Computed values

Within rev-vdW-DF2, Pb2CdSeO6 (Fm-3m) (remark: doubtful: the cell is unstable against strain in DFT) is found to have a second-order elastic constant C11 of 224.6 GPa, a second-order elastic constant C12 of 87.79 GPa and a second-order elastic constant C44 of -110.3 GPa.
Ga (R-3m) was studied in PET-OMAD-S (machine-learned potential), where its second-order elastic constant C11 equals 69.50 GPa, its second-order elastic constant C12 equals 53.27 GPa, its second-order elastic constant C13 equals 44.08 GPa, its second-order elastic constant C33 equals 71.85 GPa and its second-order elastic constant C44 equals -16.37 GPa.
LiScO2 (R-3m) was studied in HSE06 hybrid DFT (remark: doubtful: the cell is unstable against strain in DFT), where its second-order elastic constant C11 equals 237.6 GPa, its second-order elastic constant C12 equals 65.80 GPa, its second-order elastic constant C13 equals 46.66 GPa, its second-order elastic constant C33 equals 308.4 GPa and its second-order elastic constant C44 equals -11.70 GPa.
KNaLiAg3P2 (R3m) was studied in PET-MAD-S 1.6+D3(BJ) (machine-learned potential) (remark: doubtful: the cell is unstable against strain in DFT), where its second-order elastic constant C11 equals -38.43 GPa, its second-order elastic constant C12 equals 128.8 GPa, its second-order elastic constant C13 equals 23.23 GPa, its second-order elastic constant C33 equals 69.66 GPa and its second-order elastic constant C44 equals -14.00 GPa.
Heusler CrNi2Al was studied in r2SCAN meta-GGA (remark: doubtful: the cell is unstable against strain in DFT), where its second-order elastic constant C11 equals 147.0 GPa, its second-order elastic constant C12 equals 166.5 GPa and its second-order elastic constant C44 equals 136.0 GPa.
Within GGA-PBEsol, GeSe2 (P3121) (remark: doubtful: the cell is unstable against strain in DFT) is found to have a second-order elastic constant C11 of 24.84 GPa, a second-order elastic constant C12 of 26.91 GPa, a second-order elastic constant C13 of 6.98 GPa, a second-order elastic constant C33 of 90.13 GPa and a second-order elastic constant C44 of 12.44 GPa.
Within MACE-MPA-0 (machine-learned potential), K2Cd (P6/mmm) is found to have a second-order elastic constant C11 of 6.31 GPa, a second-order elastic constant C12 of 6.68 GPa, a second-order elastic constant C13 of -0.37 GPa, a second-order elastic constant C33 of 10.69 GPa and a second-order elastic constant C44 of -0.29 GPa.
Within DFT-LDA, NaBrF6 (R-3m) (remark: doubtful: the cell is unstable against strain in DFT) is found to have a second-order elastic constant C11 of 19.23 GPa, a second-order elastic constant C12 of 61.26 GPa, a second-order elastic constant C13 of 27.43 GPa, a second-order elastic constant C33 of 77.93 GPa and a second-order elastic constant C44 of 10.90 GPa.